1. Ti2Nb2WRu3 in P4mm, P4mm order with 33% unlike pairs: DFT-LDA (remark: doubtful: it includes the strain energy of another functional's geometry) configurational energy relative to the ordered P4mm structure containing 17% unlike pairs -11.76 meV per atom